Simulation summary

Rb$_{2}$Na$_{3}$InO$_{4}$ (Pnnm, #58)
functional: DFT (r2SCAN)
average net Bader charge per Rb atom: 0.80 e
average net Bader charge per Na atom: 0.84 e
average net Bader charge per In atom: 1.65 e
average net Bader charge per O atom: -1.45 e

Na$_{2}$NiGaO$_{4}$ (P2/m, #10)
functional: r²SCAN+U
hole effective mass along a: 0.99 m₀
hole effective mass along b: 3.3 m₀
hole effective mass m$_{h}$* normal to the (001) plane: 30 m₀

P$_{2}$Se$_{2}$O$_{9}$ (Cc, #9)
functional: DFT (r2SCAN)
average Bader volume of P: 2.8 Å³
average Bader volume of Se: 11.9 Å³
average Bader volume of O: 14.0 Å³

Ta2Nb3Mo (Cmmm)
functional: DFT (r2SCAN)
maximum ρλ over the transport axes: 6.99 ×10⁻¹⁶ Ω m²

Cs2PdPt3O6 (R-3m)
functional: DFT (r2SCAN)
E_above_hull: 66 meV atom⁻¹
atomization energy per atom: 4.13 eV/atom
density: 7.96 g/cm3
E$_{form}$ (SOC): -0.828 eV/atom

CaRu$_{4}$Sn$_{6}$ (I$\bar{4}$2m, #121)
functional: DFT (r2SCAN)
elastic modulus c$_{11}$: 192 GPa
elastic modulus c$_{12}$: 80.8 GPa
elastic modulus c$_{13}$: 88.2 GPa
elastic modulus c$_{33}$: 190 GPa
elastic modulus c$_{44}$: 66.0 GPa
elastic modulus c$_{66}$: 45.1 GPa

Na$_{4}$Y$_{3}$InO$_{8}$ (R$\bar{3}$m, #166)
functional: DFT (r2SCAN)
Y 4d PDOS per atom integrated over occupied states: 1.2
centre of gravity of the occupied Y 4d states with respect to the top of the valence band: -1.72 eV
In 5s PDOS per atom integrated over occupied states: 0.6
centre of gravity of the occupied In 5s states with respect to the top of the valence band: -4.79 eV
In 5p PDOS per atom integrated over occupied states: 0.7
centre of gravity of the occupied In 5p states with respect to the top of the valence band: -2.27 eV

Y3RuGa3Si2 (P-62m)
functional: DFT (r2SCAN)
cell volume per atom: 19 Å³ per atom

Hf$_{3}$CrB$_{7}$ (Cmcm, #63)
functional: DFT (r2SCAN)
principal component of the electric field gradient at the chromium site: 1.35 ×10²¹ V/m²
asymmetry parameter of the electric field gradient at Cr: 0.68
Cr NQCC (absolute value): 4.91 MHz
highest ν$_{NQR}$(Cr): 2.63 MHz

BaCdSn2F8 (P2/m)
functional: r²SCAN+rVV10
heat of formation: -2.9 eV/atom

Pd$_{8}$AgTe$_{2}$ (Cm, #8)
functional: DFT (r2SCAN)
average net Bader charge per Pd atom: -0.12 e
average net Bader charge per Ag atom: 0.10 e
average net Bader charge per Te atom: 0.42 e

Hf3MnNi12 (P4/mmm)
functional: DFT (r2SCAN)
principal component of the electric field gradient at the manganese site: -0.23 ×10²¹ V/m²
asymmetry parameter of the electric field gradient at Mn: 0.00
Mn NQCC (absolute value): 1.87 MHz
highest ν$_{NQR}$(Mn): 0.560 MHz

InSn$_{4}$ (Cmmm, #65)
functional: DFT (r2SCAN)
N(E$_{F}$): 0.48 per eV per atom

RbBaAlTe$_{3}$ (Cmcm, #63)
functional: r²SCAN+rVV10
heat of formation: -1.3 eV/atom

La$_{3}$Ni$_{2}$Cu$_{2}$Ge$_{2}$Si$_{2}$ (Immm, #71)
functional: DFT (r2SCAN)
shortest Ni–Si distance: 2.31 angstrom
shortest Ni–Ge distance: 2.37 angstrom
shortest Cu–Si distance: 2.46 angstrom
shortest La–Cu distance: 3.14 angstrom
shortest La–Ni distance: 3.21 angstrom

Sb2TeSe2 (R3m)
functional: r²SCAN + SOC
spin splitting ΔE$_{VB}$: 110 meV
linear spin-splitting coefficient for holes: 1.4 eV Å
CB spin splitting: 320 meV
linear spin-splitting coefficient of the conduction band: 3.7 eV Å